When monoclinic lead niobate (C2/m) is calculated with HSE06 hybrid DFT, the minimum distance from Pb to its nearest neighbors is 2.539 Å and the maximum first-shell Pb–neighbour separation r_max is 2.549 Å.
When monoclinic Pb1 Se6 Sn5 (C2/m) is calculated with r2SCAN meta-GGA, the minimum distance from Pb to its nearest neighbors is 3.058 Å and the maximum first-shell Pb–neighbour separation r_max is 3.067 Å.